Simulation summary

When Al₃CuIr (P3m1, #156) is calculated with SevenNet-l3i5 (machine-learned potential), the incompressibility is 143 GPa. When the AgCo (112̄0) surface (P6̄m2, #187) (6.7 Å thick film) is calculated with PBEsol, the mean NN distance is 2.440 Å, the film thickness (nucleus to nucleus) is 5.717 Å and the shortest interatomic distance is 2.205 Å.